Calculated properties

KClF<sub>6</sub> in R-3, +2.25% strain applied along the [11-20] axis / HSE06+BSE / lowest direct exciton binding energy 2.803 eV / photon energy of the first optically allowed exciton resonance 2.499 eV
Cu2CdTiS4 in I-42m, -1.5% uniaxial strain along [100] / PBEsol / calculated direct gap E<sub>g</sub>,dir 0.779 eV
Al2NP in Pmc21, -4.5% uniaxial strain along [010] / PBEsol / elastic strain energy 14.90 meV atom⁻¹ / longitudinal stress in uniaxial tension (+) or compression (−) -6.947 GPa
Nb<sub>3</sub>TiCN<sub>2</sub> in Immm / r2SCAN / ρ 7.290 g/cm^3 / average nearest-neighbor distance ⟨d<sub>NN</sub>⟩ 2.115 angstrom / lattice parameter a 4.367 angstrom / b 4.409 angstrom / cell length c 8.674 angstrom / ⟨d⟩ from the Ti site to its 4 NNs 2.154 angstrom
La6In2NO in Fm-3m / PET-OMAD-S (machine-learned potential) / v<sub>L</sub> (polycrystal) 3.812 km s⁻¹ / transverse wave speed c<sub>T</sub> in a polycrystalline solid 1.984 km s⁻¹ / Debye temperature from elastic wave velocities 223.0 K
Cd<sub>3</sub>Zn<sub>3</sub>Te<sub>5</sub>Se in Cm / vdW-DF2 (remark: doubtful) / m<sub>e</sub>* 0.13 mₑ
Y<sub>3</sub>ScO in Pm-3m / PBEsol / polycrystalline Poisson's ratio ν (Hill average) 0.313
ordered In<sub>0.5</sub>Ga<sub>0.25</sub>Al<sub>0.25</sub>N in P3m1 / HSE12s / calculated E<sub>g</sub> 1.7 eV
HgBe<sub>3</sub>S<sub>3</sub>Se in R3m, +2% strain applied along the [11-20] axis / DD-r2SCANH / calculated direct gap E<sub>g</sub>,dir 2.667 eV
K<sub>2</sub>MgGeTe<sub>4</sub> in I-42m / PBEsol / calculated direct gap E<sub>g</sub>,dir 0.591 eV
BaAlSiF in P4/nmm / PBEsol / arithmetic mean of the Voigt and Reuss shear moduli 30.99 GPa / Young's modulus E in the Hill approximation 78.06 GPa / C11 95.47 GPa / C12 39.56 GPa / C13 37.95 GPa / C33 70.81 GPa
ZrV<sub>4</sub>W in F-43m / PBEsol / polycrystalline Poisson's ratio ν (Hill average) 0.429 / v<sub>L</sub> (polycrystal) 5.155 km s⁻¹ / transverse wave speed c<sub>T</sub> in a polycrystalline solid 1.815 km s⁻¹ / Debye temperature from elastic wave velocities 250.1 K
W<sub>2</sub>Pt<sub>3</sub> in I4/mmm / PET-OMat-S (machine-learned potential) / bulk modulus B 257 GPa
NaGaO<sub>2</sub> in R-3m, (0001) plane strained biaxially by +1% / PBEsol (remark: without LO-TO splitting) / ω<sub>max</sub>(Γ) 543 cm^-1
Ta3W2Mo in P2/m / HSE06 / calculated E<sub>g</sub> 0.0 eV
NiAgIn<sub>4</sub> in P4/mmm, at 1.5 GPa / HSE06 / lowest q = 0 optical phonon frequency ν<sub>opt</sub> (minus sign if imaginary) 73.53 cm^-1